Relaxed structures from a DFT study of these cases:
- a Ga vacancy with added 2 H near the interface of Si3N4 on the polar faces of Al0.25Ga0.75N
- a Ga vacancy near the interface of Si3N4 on the polar faces of Al0.25Ga0.75N

They can include metastable forms and reference structures, such as a clean host or a free molecule. Learned potentials proposed many of the starting structures, and made any amorphous part.

A periodic cell (Al20Ga54H23N146Si50, charge +1, net moment 2 μB), relaxed in r2SCAN:
293
Lattice="11.4786 0 0 -0.4415 11.4701 0 -0.3003 -0.2072 23.7841" pbc="T T T"
H 7.257 10.322 0.012
N 10.198 1.203 0.467
N 0.044 6.631 0.535
N 9.176 4.408 0.677
N 6.99 1.982 0.773
N 3.833 2.717 0.834
N 0.751 3.523 0.835
N 6.09 5.026 0.767
N 2.128 8.898 0.828
N 10.564 9.681 0.806
N 4.304 11.083 0.774
N 1.638 0.419 0.939
N 8.302 7.368 0.909
N 5.241 8.04 0.896
N 3.1 5.801 0.953
N 7.465 10.424 0.995
Ga 8.74 2.499 1.241
Al 0.404 1.68 1.348
Ga 10.137 7.859 1.321
Al 9.248 10.966 1.3
Ga 6.538 0.281 1.422
Ga 3.362 0.894 1.436
Ga 5.691 3.188 1.401
Ga 10.95 4.871 1.399
Ga 7.838 5.571 1.445
Al 4.772 6.271 1.449
Ga 1.786 7.055 1.37
Al 0.84 10.186 1.401
Ga 2.575 4.087 1.46
Ga 6.986 8.632 1.528
Ga 3.905 9.331 1.486
N 8.79 2.513 3.247
N 9.227 10.935 3.217
N 0.36 1.754 3.261
N 10.965 4.841 3.307
N 10.103 7.837 3.277
N 0.865 10.073 3.311
N 6.527 0.207 3.366
N 3.493 0.953 3.379
N 5.664 3.317 3.357
N 2.577 4.055 3.403
N 7.825 5.541 3.363
N 4.822 6.324 3.366
N 1.741 7.106 3.357
N 6.945 8.609 3.433
N 3.901 9.318 3.41
Ga 1.685 0.446 3.906
Ga 10.099 1.239 3.928
Ga 7 2.01 3.933
Al 3.043 5.825 3.928
Ga 10.546 9.643 3.91
Ga 3.906 2.75 3.988
Ga 0.803 3.515 3.965
Ga 9.202 4.284 3.952
Al 6.089 5.052 3.973
Ga -0.032 6.606 3.983
Ga 8.33 7.34 3.964
Al 5.218 8.075 4.008
Al 2.143 8.851 3.98
Ga 7.453 10.427 3.953
Ga 4.346 11.14 4.029
N 1.698 0.461 5.879
N 10.102 1.224 5.879
N 6.992 1.95 5.906
N 3.898 2.745 5.932
N 0.777 3.537 5.921
N 9.255 4.295 5.903
N 6.106 5.036 5.858
N 3 5.837 5.851
N -0.02 6.55 5.923
N 8.326 7.354 5.889
N 5.191 8.121 5.889
N 2.173 8.841 5.881
N 10.542 9.643 5.862
N 7.419 10.444 5.901
N 4.371 11.123 5.984
Al 6.554 0.202 6.528
Ga 8.77 2.491 6.511
Ga 5.674 3.253 6.532
Ga 2.57 4.045 6.521
Al 10.986 4.804 6.522
Ga 7.875 5.558 6.497
Ga 4.776 6.313 6.515
Al 1.719 7.089 6.486
Ga 10.107 7.863 6.537
Ga 6.981 8.634 6.496
Al 3.897 9.356 6.518
Ga 0.84 10.138 6.489
Ga 9.217 10.898 6.505
Ga 3.456 0.957 6.556
Ga 0.384 1.73 6.551
N 6.53 0.204 8.439
N 11.002 4.779 8.423
N 7.813 5.537 8.433
N 1.728 7.087 8.383
N 10.074 7.823 8.415
N 6.937 8.613 8.446
N 3.922 9.319 8.415
N 9.084 11.022 8.416
N 3.418 0.989 8.528
N 0.422 1.693 8.534
N 8.764 2.495 8.46
N 5.63 3.27 8.497
N 2.613 3.996 8.489
N 4.821 6.304 8.481
N 0.915 10.196 8.47
H -0.017 9.832 8.696
Ga 9.203 4.319 9.018
Al 6.105 5.023 9.046
Ga -0.062 6.633 9.014
Ga 8.34 7.366 8.996
Al 5.224 8.078 9.024
Ga 10.105 1.233 9.128
Ga 6.987 1.986 9.083
Al 3.9 2.745 9.094
Ga 0.84 3.515 9.126
Ga 3.016 5.805 9.085
Ga 2.168 8.831 9.114
Ga 7.419 10.377 9.094
Ga 4.307 11.123 9.061
Al 1.716 0.459 9.175
H 10.607 9.995 10.452
N 9.195 4.317 10.949
N 6.128 5.001 10.949
N -0.016 6.654 10.949
N 8.344 7.387 10.919
N 5.211 8.081 10.918
N 3.905 2.76 11.007
N 4.263 11.043 11.009
N 1.687 0.448 11.104
N 10.069 1.295 11.073
N 7.041 1.977 11.064
N 0.819 3.494 11.141
N 2.964 5.836 11.053
N 2.176 8.81 11.092
N 7.436 10.41 11.061
Ga 10.965 4.877 11.514
Ga 4.787 6.27 11.55
N 10.561 9.804 11.458
Ga 6.463 0.164 11.582
Al 8.786 2.589 11.574
Ga 5.678 3.229 11.611
Ga 7.867 5.627 11.57
Ga 10.092 7.899 11.584
Ga 6.986 8.592 11.56
Al 3.933 9.261 11.603
Ga 3.482 0.962 11.707
Al 0.352 1.707 11.666
Al 1.664 7.073 11.675
Ga 2.607 4.046 11.751
Ga 9.082 11.072 11.848
Ga 0.997 10.134 11.944
H 0.238 1.523 13.247
H 3.717 1.124 13.288
N 6.109 0.016 13.422
N 8.931 2.947 13.388
N 10.782 5.204 13.448
N 8.057 5.771 13.498
N 4.992 6.112 13.463
N 9.986 7.808 13.491
N 6.974 8.283 13.452
N 1.401 7.137 13.56
N 4.057 8.689 13.562
N 5.585 3.141 13.747
N 2.984 4.256 13.688
N 9.028 0.002 13.829
N 1.59 9.824 13.846
H 6.568 3.383 13.934
H -0.032 4.533 13.86
Si 9.137 4.57 13.932
Si 8.391 7.416 14.007
Si 5.487 7.63 14.049
H 4.256 9.625 13.954
Si -0.224 6.84 14.117
Si 4.61 4.655 14.239
H 0.45 2.671 14.296
Si 2.391 8.332 14.333
Si 5.632 1.345 14.445
H 9.332 10.979 14.382
Si 6.961 11.184 14.495
Si 8.84 1.734 14.577
N 0.544 3.412 15.007
Si 0.898 10.605 15.127
N 7.266 1.387 15.16
Si 2.14 3.946 15.162
N 1.53 0.813 15.373
N 10.672 10.659 15.538
N 9.191 4.328 15.603
N 3.334 2.788 15.728
N 8.462 7.864 15.715
N 4.66 0.499 15.761
N 10.1 1.85 15.772
N 5.686 7.66 15.76
N 6.582 10.181 15.793
N -0.386 6.801 15.87
Si 10.606 3.474 16.035
N 4.731 4.848 15.962
N 2.808 8.046 16.02
Si -0.101 0.818 16.142
Si 3.028 1.186 16.125
H 9.023 5.122 16.207
N 1.953 5.289 16.26
Si 7.035 8.592 16.302
Si 9.801 7.594 16.754
Si 4.375 7.946 16.758
N 1.282 10.03 16.761
Si 5.271 10.881 16.785
H 6.437 2.08 16.933
Si 4.563 3.369 16.86
Si 0.488 5.774 17.017
Si 3.451 5.42 17.067
Si -0.37 10.208 17.162
N 4.238 9.597 17.379
N 11.077 4.224 17.471
Si 2.505 9.173 17.465
N 5.703 2.374 17.584
H 6.815 6.051 17.692
N 2.6 1.372 17.774
N 10.294 8.926 17.797
N -0.137 0.33 17.866
N 9.401 6.442 17.947
N 6.852 0.133 18.033
N 3.491 4.012 18.046
N 4.066 6.717 17.963
N 7.08 8.775 18.013
H 1.977 0.66 18.132
N 0.605 6.762 18.449
H 8.739 2.15 18.523
Si 7.929 5.999 18.653
Si 7.372 10.369 18.739
Si 2.671 2.739 18.8
Si 10.063 3.896 18.914
Si 5.916 1.283 19.023
N 9.647 2.216 18.976
N 8.357 4.435 19.198
Si 10.567 6.522 19.235
N 2.112 8.855 19.194
Si 10.362 0.695 19.284
N 8.979 10.682 19.358
Si 10.108 9.305 19.503
Si 6.505 8.134 19.582
Si 4.281 6.291 19.691
N 4.981 -0.057 19.811
N 1.301 3.035 19.822
Si 1.606 7.276 19.803
N 10.935 4.986 19.935
N 3.825 2.307 19.967
N 5.424 4.909 20.012
N 2.568 5.865 20.126
N 7.499 6.867 20.105
N 4.896 7.934 20.135
N 6.405 2.485 20.234
N 9.9 7.78 20.178
N 6.642 9.764 20.177
N 2.143 0.331 20.35
Si 7.116 4.052 20.3
Si 1.719 10.075 20.435
Si 1.128 4.661 20.474
N -0.026 9.897 20.452
Si 4.898 3.378 20.617
Si 3.775 0.747 20.65
Si 4.783 9.746 20.664
Si 1.126 1.601 20.91
N 10.988 0.942 20.997
H -0.386 10.71 20.97
Si 8.695 7.38 21.33
N 0.708 7.374 21.417
H 0.169 8.24 21.379
N 3.137 9.891 21.529
Si 7.262 10.105 21.777
N 8.366 0.294 22.01
N 7.348 4.329 22.035
N 0.781 4.835 22.186
N 9.549 6.034 22.215
N 8.207 8.756 22.176
N 4.072 0.951 22.327
N 4.504 3.656 22.268
N 5.53 10.158 22.262
H 7.563 0.837 22.352
Si 9.806 1.263 22.378
N 1.669 2.301 22.393
N 10.111 3.043 22.373
H 5.471 6.143 22.393
Si -0.161 6.246 22.505
Si 8.959 4.409 22.69
Si 5.766 4.755 22.802
Si 4.05 10.837 22.813
Si 3.423 2.418 22.9
Si 0.37 3.354 22.897
H 1.904 8.67 23.59
H 10.21 9.45 23.566
H 7.942 7.312 23.682
H 4.968 7.889 23.659

A periodic cell (Al20Ga54H23N146Si50, charge +1, net moment 2 μB), relaxed in r2SCAN:
293
Lattice="11.4786 0 0 -0.4415 11.4701 0 -0.3003 -0.2072 23.7841" pbc="T T T"
H 7.279 10.357 0.014
N 10.194 1.202 0.473
N 0.038 6.631 0.54
N 9.171 4.407 0.67
N 6.985 1.985 0.769
N 3.829 2.716 0.826
N 0.748 3.521 0.829
N 6.086 5.029 0.756
N 2.119 8.902 0.838
N 10.557 9.682 0.835
N 4.301 11.082 0.769
N 3.101 5.802 0.931
N 8.304 7.37 0.915
N 5.236 8.043 0.883
N 1.633 0.413 0.964
N 7.466 10.434 1.004
Ga 8.735 2.502 1.222
Al 0.401 1.684 1.339
Ga 1.794 7.045 1.348
Ga 10.137 7.849 1.315
Al 9.243 10.98 1.299
Ga 6.525 0.288 1.408
Ga 3.364 0.898 1.422
Ga 5.683 3.193 1.382
Ga 2.575 4.095 1.442
Ga 10.947 4.864 1.381
Ga 7.829 5.565 1.424
Al 4.763 6.269 1.43
Al 0.839 10.186 1.407
Ga 6.977 8.637 1.504
Ga 3.904 9.333 1.475
N 8.779 2.518 3.235
N 9.219 10.937 3.247
N 0.351 1.761 3.254
N 5.657 3.32 3.343
N 10.958 4.839 3.293
N 7.818 5.539 3.347
N 1.74 7.108 3.347
N 10.095 7.844 3.312
N 6.514 0.214 3.355
N 3.489 0.957 3.37
N 2.572 4.055 3.392
N 4.822 6.329 3.355
N 6.933 8.614 3.415
N 3.893 9.323 3.401
N 0.841 10.073 3.353
Ga 10.526 9.651 3.831
Ga 1.684 0.47 3.893
Ga 10.093 1.268 3.92
Ga 6.99 2.017 3.922
Ga 9.195 4.287 3.937
Al 3.046 5.823 3.909
Ga 8.294 7.333 3.936
Ga 7.42 10.43 3.939
Ga 3.901 2.756 3.976
Ga 0.805 3.519 3.955
Al 6.08 5.052 3.958
Ga -0.014 6.586 3.954
Al 5.209 8.076 3.996
Al 2.149 8.84 3.974
Ga 4.335 11.145 4.023
N 6.099 5.036 5.844
N 3.004 5.837 5.838
N 1.7 0.479 5.861
N 10.097 1.267 5.861
N 6.987 1.956 5.896
N 3.897 2.752 5.919
N 0.782 3.53 5.911
N 9.252 4.311 5.89
N 0.002 6.517 5.896
N 8.298 7.345 5.863
N 5.197 8.123 5.878
N 2.193 8.828 5.868
N 7.379 10.451 5.881
N 4.354 11.127 5.977
N 10.551 9.63 6.101
Ga 10.085 7.716 6.441
Al 6.522 0.218 6.533
Ga 8.751 2.524 6.518
Ga 5.667 3.258 6.531
Ga 2.573 4.048 6.52
Al 10.992 4.776 6.515
Ga 7.854 5.544 6.489
Ga 4.776 6.315 6.512
Al 1.735 7.082 6.484
Ga 6.971 8.641 6.501
Al 3.912 9.357 6.52
Ga 0.96 10.168 6.505
Ga 9.071 11.051 6.538
Ga 3.459 0.978 6.562
Ga 0.387 1.734 6.563
H 10.43 9.69 7.14
N 10.037 7.628 8.336
N 6.53 0.209 8.435
N 11.002 4.776 8.411
N 7.814 5.537 8.423
N 1.737 7.09 8.374
N 6.94 8.626 8.44
N 3.93 9.323 8.41
N 1.082 10.248 8.433
N 9.145 10.971 8.422
N 3.429 1.009 8.524
N 0.419 1.699 8.53
N 8.765 2.505 8.455
N 5.633 3.28 8.487
N 2.614 4.004 8.481
N 4.831 6.313 8.471
Ga 9.203 4.312 9.031
Ga -0.002 6.581 9.044
Ga 8.272 7.349 9.024
Al 5.226 8.085 9.036
Ga 10.096 1.197 9.121
Ga 6.988 1.991 9.091
Al 3.907 2.763 9.108
Ga 0.849 3.51 9.143
Al 6.102 5.024 9.055
Ga 3.032 5.806 9.095
Ga 2.173 8.825 9.146
Ga 7.459 10.403 9.097
Ga 4.311 11.133 9.072
Al 1.723 0.49 9.198
H 10.63 10.009 10.425
N 6.134 5.008 10.945
N 8.352 7.399 10.921
N 5.218 8.091 10.919
N 3.909 2.773 11.004
N 9.2 4.327 10.95
N 2.968 5.847 11.039
N -0.009 6.659 10.952
N 4.263 11.053 11.01
N 1.69 0.461 11.109
N 10.068 1.3 11.063
N 7.043 1.987 11.061
N 0.82 3.5 11.137
N 2.186 8.814 11.1
N 7.439 10.421 11.06
N 10.573 9.809 11.432
Ga 10.97 4.875 11.535
Ga 6.465 0.176 11.594
Al 8.788 2.592 11.578
Ga 5.677 3.236 11.639
Ga 7.866 5.63 11.588
Ga 4.789 6.276 11.565
Ga 10.104 7.912 11.602
Ga 6.988 8.608 11.575
Al 3.942 9.271 11.621
Ga 3.486 0.982 11.719
Al 0.348 1.713 11.672
Al 1.678 7.076 11.694
Ga 2.608 4.062 11.792
Ga 9.09 11.077 11.849
Ga 1.002 10.143 11.954
H 0.223 1.505 13.245
H 3.711 1.13 13.295
N 6.098 0.025 13.427
N 8.942 2.951 13.387
N 10.799 5.205 13.456
N 8.077 5.776 13.499
N 5.011 6.115 13.458
N 9.995 7.816 13.495
N 6.984 8.285 13.455
N 1.397 7.163 13.558
N 4.067 8.697 13.565
N 5.578 3.15 13.728
N 2.954 4.283 13.661
N 9.022 0.007 13.828
N 1.604 9.843 13.844
H 6.551 3.402 13.946
H -0.012 4.537 13.877
Si 9.15 4.571 13.938
Si 8.4 7.42 14.012
H 4.268 9.63 13.964
Si -0.211 6.846 14.125
Si 5.495 7.621 14.052
Si 4.558 4.662 14.218
H 0.447 2.653 14.302
Si 2.396 8.342 14.334
H 9.322 10.984 14.385
Si 5.604 1.356 14.459
Si 6.951 11.197 14.5
Si 8.835 1.741 14.582
N 0.554 3.395 15.006
Si 2.175 3.904 15.125
Si 0.903 10.612 15.129
N 7.258 1.398 15.159
N 1.526 0.814 15.383
N 10.674 10.652 15.536
N 9.204 4.324 15.605
N 3.376 2.744 15.709
N 8.468 7.864 15.717
N 4.658 0.468 15.775
N 10.096 1.844 15.776
N 5.692 7.658 15.762
N 6.586 10.182 15.794
N 4.712 4.843 15.949
N -0.382 6.797 15.874
Si 10.62 3.464 16.033
N 2.811 8.047 16.018
Si -0.1 0.814 16.143
Si 3.025 1.185 16.148
H 9.036 5.113 16.215
N 1.951 5.259 16.249
Si 7.038 8.593 16.3
Si 4.542 3.351 16.845
Si 9.806 7.588 16.754
Si 4.376 7.932 16.759
N 1.285 10.026 16.763
Si 5.267 10.868 16.786
H 6.429 2.075 16.932
Si 0.502 5.756 17.01
Si 3.444 5.4 17.057
Si -0.368 10.202 17.159
N 4.246 9.579 17.394
N 11.076 4.214 17.474
Si 2.51 9.168 17.463
N 5.699 2.372 17.587
H 6.809 6.049 17.695
N 2.594 1.357 17.794
N 10.299 8.919 17.799
N -0.147 0.32 17.866
N 9.398 6.437 17.945
N 6.856 0.124 18.036
N 4.057 6.705 17.959
N 7.085 8.769 18.012
N 3.493 4.01 18.058
H 2.034 0.621 18.196
N 0.606 6.75 18.448
H 8.747 2.142 18.499
Si 7.927 5.994 18.65
Si 7.373 10.362 18.739
Si 2.667 2.739 18.794
Si 10.061 3.889 18.911
Si 5.92 1.279 19.012
N 9.64 2.208 18.983
N 8.354 4.43 19.196
Si 10.566 6.514 19.228
N 2.109 8.85 19.197
Si 10.357 0.686 19.277
N 8.978 10.672 19.367
Si 10.11 9.298 19.502
Si 6.5 8.126 19.574
Si 4.273 6.28 19.68
N 4.979 -0.06 19.813
N 1.291 3.03 19.823
Si 1.606 7.269 19.799
N 10.927 4.981 19.938
N 3.802 2.309 19.986
N 5.425 4.907 20.022
N 2.564 5.861 20.135
N 7.498 6.864 20.105
N 4.893 7.926 20.131
N 6.397 2.479 20.235
N 9.901 7.772 20.177
N 6.639 9.754 20.177
Si 7.108 4.047 20.29
N 2.14 0.319 20.364
Si 1.716 10.065 20.438
Si 1.125 4.657 20.468
N -0.028 9.888 20.461
Si 3.772 0.746 20.647
Si 4.892 3.374 20.609
Si 4.781 9.737 20.658
Si 1.125 1.597 20.904
N 10.985 0.936 20.997
H -0.388 10.704 20.973
Si 8.693 7.377 21.323
N 0.706 7.373 21.423
H 0.164 8.237 21.379
N 3.137 9.877 21.535
Si 7.26 10.093 21.772
N 8.365 0.284 22.013
N 7.345 4.325 22.031
N 0.774 4.831 22.185
N 9.544 6.032 22.219
N 8.209 8.748 22.188
H 7.556 0.835 22.326
N 4.069 0.945 22.329
N 4.503 3.653 22.266
N 5.532 10.149 22.266
Si 9.803 1.259 22.358
N 1.662 2.293 22.395
N 10.104 3.037 22.374
H 5.471 6.151 22.39
Si -0.166 6.243 22.492
Si 8.954 4.406 22.677
Si 5.761 4.757 22.783
Si 4.048 10.831 22.802
Si 3.42 2.417 22.887
Si 0.367 3.35 22.888
H 4.957 7.892 23.646
H 1.887 8.688 23.598
H 10.205 9.452 23.593
H 7.96 7.322 23.686

A periodic cell (Al20Ga54H23N146Si50, net moment 1 μB), relaxed in r2SCAN:
293
Lattice="11.4786 0 0 -0.4415 11.4701 0 -0.3003 -0.2072 23.7841" pbc="T T T"
H 7.257 10.331 0.01
N 10.195 1.203 0.466
N 0.041 6.632 0.533
N 9.174 4.41 0.674
N 6.988 1.984 0.773
N 3.831 2.717 0.831
N 0.749 3.524 0.832
N 6.089 5.029 0.763
N 2.125 8.9 0.824
N 10.56 9.684 0.805
N 4.303 11.083 0.772
N 1.634 0.42 0.934
N 3.102 5.805 0.928
N 8.301 7.372 0.906
N 5.24 8.043 0.894
N 7.464 10.428 0.994
Ga 8.738 2.502 1.236
Al 0.403 1.681 1.345
Ga 10.137 7.859 1.318
Al 9.246 10.97 1.299
Ga 6.534 0.284 1.418
Ga 3.358 0.896 1.429
Ga 5.687 3.192 1.393
Ga 2.578 4.101 1.45
Ga 10.95 4.874 1.393
Ga 7.834 5.574 1.438
Al 4.761 6.271 1.441
Ga 1.793 7.05 1.36
Al 0.838 10.189 1.397
Ga 6.983 8.635 1.525
Ga 3.901 9.332 1.483
N 8.787 2.519 3.244
N 9.224 10.94 3.217
N 0.355 1.759 3.258
N 10.962 4.846 3.302
N 10.101 7.842 3.274
N 0.86 10.077 3.307
N 6.522 0.212 3.363
N 3.49 0.958 3.374
N 5.66 3.324 3.35
N 2.574 4.059 3.396
N 7.823 5.548 3.357
N 4.822 6.331 3.362
N 1.737 7.112 3.351
N 6.943 8.616 3.431
N 3.897 9.323 3.406
Ga 1.681 0.449 3.9
Ga 10.095 1.246 3.926
Ga 6.996 2.017 3.926
Ga 9.201 4.291 3.947
Al 3.041 5.831 3.917
Ga 10.544 9.647 3.909
Ga 3.901 2.757 3.981
Ga 0.802 3.521 3.958
Al 6.086 5.06 3.967
Ga -0.032 6.611 3.979
Ga 8.329 7.346 3.962
Al 5.215 8.08 4.004
Al 2.138 8.853 3.976
Ga 7.448 10.434 3.951
Ga 4.34 11.145 4.026
N 3 5.844 5.842
N 1.691 0.466 5.871
N 10.095 1.233 5.88
N 6.987 1.96 5.898
N 3.895 2.752 5.923
N 0.774 3.544 5.913
N 9.252 4.305 5.896
N 6.105 5.045 5.851
N -0.021 6.555 5.916
N 8.325 7.364 5.886
N 5.189 8.132 5.884
N 2.167 8.846 5.873
N 10.531 9.65 5.861
N 7.414 10.458 5.902
N 4.365 11.13 5.98
Al 6.544 0.215 6.523
Ga 0.384 1.739 6.545
Ga 8.762 2.506 6.506
Ga 5.669 3.264 6.527
Ga 2.568 4.054 6.514
Al 10.985 4.811 6.519
Ga 7.874 5.568 6.495
Ga 4.773 6.322 6.511
Al 1.718 7.095 6.481
Ga 10.11 7.865 6.545
Ga 6.978 8.643 6.495
Al 3.889 9.364 6.516
Ga 0.823 10.137 6.498
Ga 9.207 10.915 6.493
Ga 3.448 0.966 6.552
N 6.536 0.218 8.431
N 11.002 4.783 8.415
N 7.816 5.549 8.428
N 1.729 7.093 8.375
N 10.085 7.838 8.419
N 6.943 8.627 8.443
N 3.93 9.327 8.412
N 1.061 10.25 8.423
N 9.161 10.954 8.448
N 3.429 1.012 8.521
N 0.418 1.703 8.524
N 8.763 2.498 8.451
N 5.632 3.287 8.487
N 2.614 4.009 8.478
N 4.825 6.316 8.473
H 9.82 10.224 8.741
Ga 9.203 4.324 9.012
Al 6.108 5.037 9.043
Ga -0.065 6.643 9.002
Ga 8.351 7.375 8.992
Al 5.23 8.086 9.025
Ga 10.099 1.245 9.109
Ga 6.983 2.003 9.084
Al 3.904 2.77 9.096
Ga 0.842 3.528 9.123
Ga 3.017 5.817 9.085
Ga 2.159 8.831 9.121
Ga 7.406 10.399 9.088
Ga 4.308 11.136 9.058
Al 1.722 0.493 9.181
N 9.197 4.329 10.943
N 6.13 5.015 10.939
N -0.011 6.667 10.941
N 8.35 7.403 10.915
N 5.218 8.097 10.915
N 10.07 1.314 11.049
N 3.907 2.783 10.997
N 2.963 5.859 11.037
N 4.266 11.059 11.005
N 1.693 0.475 11.095
N 7.04 1.992 11.059
N 0.821 3.507 11.127
N 2.175 8.83 11.091
N 7.444 10.428 11.053
Ga 10.97 4.883 11.51
Ga 6.463 0.182 11.592
Al 8.783 2.601 11.569
Ga 5.675 3.246 11.626
Ga 7.864 5.634 11.571
Ga 4.785 6.282 11.554
Ga 10.099 7.891 11.574
Ga 6.992 8.607 11.566
Al 3.938 9.275 11.607
Ga 3.491 0.994 11.703
Al 0.352 1.724 11.658
Al 1.667 7.089 11.681
Ga 2.603 4.074 11.781
Ga 9.088 11.109 11.831
N 10.558 9.824 11.919
Ga 1.022 10.176 11.938
H 10.474 9.576 12.918
H 0.227 1.521 13.233
H 3.718 1.141 13.286
N 6.089 0.033 13.426
N 8.935 2.943 13.381
N 10.802 5.181 13.446
N 8.057 5.75 13.494
N 5.002 6.116 13.453
N 9.98 7.744 13.501
N 6.984 8.274 13.451
N 1.391 7.168 13.555
N 4.068 8.694 13.559
N 5.57 3.156 13.722
N 2.948 4.282 13.659
N 8.997 0.031 13.834
H 6.542 3.408 13.939
H -0.017 4.501 13.853
Si 9.147 4.56 13.926
N 1.638 9.853 13.855
Si 8.384 7.388 14.014
Si 5.491 7.621 14.044
H 4.265 9.629 13.955
Si -0.208 6.812 14.125
Si 4.552 4.665 14.211
H 0.449 2.645 14.304
Si 2.399 8.343 14.332
H 9.301 11.007 14.377
Si 5.587 1.364 14.453
Si 6.937 11.211 14.505
Si 8.819 1.746 14.585
N 0.555 3.384 15.013
Si 2.174 3.901 15.123
Si 0.922 10.611 15.133
N 7.238 1.411 15.166
N 1.525 0.814 15.385
N 10.682 10.643 15.524
N 9.205 4.318 15.596
N 3.377 2.742 15.707
N 8.461 7.853 15.716
N 4.651 0.467 15.777
N 10.09 1.839 15.774
N 5.689 7.659 15.757
N 6.582 10.184 15.792
N 4.708 4.843 15.945
N -0.382 6.782 15.876
Si 10.618 3.459 16.032
N 2.81 8.041 16.019
Si -0.105 0.808 16.134
Si 3.023 1.185 16.151
H 9.03 5.106 16.205
N 1.949 5.254 16.25
Si 7.035 8.593 16.296
Si 9.804 7.578 16.75
Si 4.542 3.353 16.843
Si 4.375 7.929 16.757
N 1.287 10.026 16.769
Si 5.262 10.868 16.786
H 6.422 2.07 16.927
Si 0.5 5.749 17.014
Si 3.443 5.4 17.055
Si -0.369 10.197 17.153
N 4.244 9.577 17.394
N 11.072 4.208 17.474
Si 2.51 9.162 17.465
N 5.697 2.373 17.585
H 6.811 6.045 17.691
N 2.588 1.36 17.794
N 10.295 8.914 17.791
N -0.154 0.314 17.857
N 9.398 6.431 17.945
N 6.852 0.125 18.035
N 4.059 6.703 17.959
N 7.081 8.771 18.009
N 3.493 4.01 18.055
H 2.026 0.625 18.196
N 0.607 6.746 18.448
H 8.745 2.138 18.5
Si 7.926 5.991 18.65
Si 7.369 10.362 18.738
Si 2.668 2.74 18.796
Si 10.059 3.885 18.912
Si 5.915 1.282 19.013
N 9.639 2.205 18.981
N 8.352 4.427 19.197
Si 10.567 6.511 19.229
N 2.109 8.846 19.197
Si 10.358 0.684 19.277
N 8.976 10.67 19.361
Si 10.108 9.295 19.496
Si 6.5 8.127 19.574
Si 4.274 6.279 19.681
N 4.976 -0.059 19.81
N 1.293 3.03 19.822
Si 1.605 7.267 19.802
N 10.927 4.977 19.936
N 3.807 2.308 19.982
N 5.425 4.905 20.019
N 2.565 5.86 20.134
N 7.497 6.864 20.101
N 4.893 7.926 20.13
N 6.397 2.479 20.235
N 9.9 7.771 20.172
N 6.637 9.756 20.174
Si 7.108 4.047 20.296
N 2.139 0.32 20.364
N -0.029 9.89 20.449
Si 1.716 10.065 20.437
Si 1.123 4.654 20.471
Si 4.892 3.374 20.614
Si 3.771 0.746 20.65
Si 4.78 9.74 20.659
Si 1.124 1.598 20.908
N 10.985 0.936 20.995
H -0.39 10.703 20.965
Si 8.694 7.375 21.323
N 0.705 7.371 21.418
H 0.163 8.235 21.376
N 3.136 9.88 21.532
Si 7.26 10.098 21.772
N 8.364 0.287 22.009
N 7.346 4.325 22.034
N 0.773 4.831 22.183
N 9.545 6.032 22.214
N 8.208 8.751 22.173
H 7.56 0.832 22.344
N 4.07 0.946 22.328
N 4.505 3.652 22.268
N 5.53 10.152 22.261
Si 9.804 1.26 22.371
N 1.665 2.299 22.393
N 10.106 3.039 22.372
H 5.472 6.145 22.391
Si -0.164 6.244 22.501
Si 8.956 4.407 22.686
Si 5.763 4.755 22.796
Si 4.048 10.833 22.809
Si 3.42 2.417 22.895
Si 0.368 3.352 22.895
H 1.902 8.673 23.587
H 10.205 9.453 23.564
H 7.942 7.319 23.679
H 4.966 7.892 23.657
